Calculations on the (100) surface of AgO4I (I-42m) (7.8 Å film) with RPBE (remark: doubtful: it includes the strain energy of another functional's geometry) yield a γ_surf of -0.14 J/m2.
Calculations on the (010) surface of GeSiO4 (P21212) (4.7 Å film) with MS2 (remark: doubtful: it includes the strain energy of another functional's geometry) yield a γ_surf of 0.78 J/m2.
With DFT (PBEsol), we obtain for the (100) surface of LaAuAl3 (I4mm) (4.4 Å film) a γ_surf of 1.37 J/m2.
With MACE-MPA-0 (machine-learned potential), we obtain for the (100) surface of FeAs2 (Pnnm) (13.1 Å film) a γ_surf of 1.81 J/m2.
Experiment gives TaC (phase not stated) a mean surface energy of 1.29 J/m² (1373 K). Calculations on the (110) surface of TaC (F-43m) (17.0 Å film) with DFT (PBEsol) yield a γ_surf of 2.45 J/m2.
Calculations on the (100) face of SnPb (Pmma, #51) (11.9-Å-thick slab) with DFT (PBEsol) yield a γ_surf of 0.52 J/m2.
Calculations on the (110) surface of KNaLi2Te2 (Pmma) (7.0 Å film) with PBE+D3(BJ) (remark: doubtful: it includes the strain energy of another functional's geometry) yield a γ_surf of 0.52 J/m2.
Calculations on the (010) surface of Al3AsSb2 (Imm2) (6.4 Å film) with PBE+D3(BJ) (remark: doubtful: it includes the strain energy of another functional's geometry) yield a γ_surf of 0.82 J/m2.
With DFT (PBE), we obtain for the (100) surface of Mn2FeSn (Ama2) (6.4 Å film) (remark: doubtful) a γ_surf of 1.44 J/m2.
With PW91, we obtain for the (112̄0) face of HfSrCO (R3m, #160) (6.9-Å-thick slab) (remark: doubtful: it includes the strain energy of another functional's geometry) a γ_surf of 1.18 J/m2.
With DFT (PBE), we obtain for the (100) face of Al₄CuRh (I422, #97) (9.0-Å-thick slab) a γ_surf of 1.46 J/m2.
With PET-OMat-S (machine-learned potential), we obtain for the (112̄0) face of ordered Sc₀.₅Al₀.₅N (R3̄m, #166) (6.1-Å-thick slab) a γ_surf of 2.30 J/m2.
Calculations on the (100) surface of MgAlB4 (Immm) (9.1 Å film) with DFT (PBEsol) yield a γ_surf of 2.74 J/m2.
With DFT (PBE), we obtain for the (112̄0) face of InCdScO₄ (R3m, #160) (5.2-Å-thick slab) a γ_surf of 0.98 J/m2.
Calculations on the (100) surface of Ni2GeSi (P21) (14.0 Å film) with revPBE (remark: doubtful: it includes the strain energy of another functional's geometry) yield a γ_surf of 0.55 J/m2.
In the lab, VC (Fm-3m) shows a mean surface energy of 1.35 J/m². With revPBE, we obtain for the (001) surface of rock-salt VC (Fm-3m) (10.3 Å film) (remark: doubtful: it includes the strain energy of another functional's geometry) a γ_surf of 1.00 J/m2.
With DFT (PBEsol), we obtain for the (110) face of TaTiSi₄ (F222, #22) (4.2-Å-thick slab) (remark: doubtful: it includes the strain energy of another functional's geometry) a γ_surf of 2.28 J/m2.
Calculations on the (101) face of Mo₅Ti (P4/mmm, #123) (12.0-Å-thick slab) with EAM (force field) yield a γ_surf of 2.32 J/m2.
With DFT (LDA), we obtain for the (101̄0) face of PtIr (R3̄m, #166) (6.3-Å-thick slab) a γ_surf of 2.63 J/m2.
Experimentally, Ni (Fm-3m) has a mean surface energy of 1.73 J/m². With DFT (PBE), we obtain for the (111) face of Ni (Fm3̄m, #225) (10.0-Å-thick slab) (remark: doubtful: it includes the strain energy of another functional's geometry) a γ_surf of 1.92 J/m2.
With DFT (PBE), we obtain for the (112̄0) face of CrMo₃N₄ (P6̄m2, #187) (7.0-Å-thick slab) (remark: doubtful) a γ_surf of 2.21 J/m2.
With DFT (PBE), we obtain for the (112̄0) face of CoIrSi₄ (R3̄m, #166) (7.8-Å-thick slab) a γ_surf of 1.45 J/m2.
With DFT (PBEsol), we obtain for the (110) surface of TiNiSi (F-43m) (7.8 Å film) a γ_surf of 2.62 J/m2.
With DFT (PBE), we obtain for the (112̄0) face of ordered Cd₀.₂₅Zn₀.₇₅O (P3m1, #156) (6.7-Å-thick slab) a γ_surf of 0.70 J/m2.